compound & space group & method & remark & result \\
\hline
In2SeS & R3m & HSE06@PBE & - & calculated band gap 0.97 eV \\
rhombohedral BiGaO3 & R-3c & DFT (PBE) & doubtful: it includes the strain energy of another functional's geometry & formation energy -1.38 eV per atom \\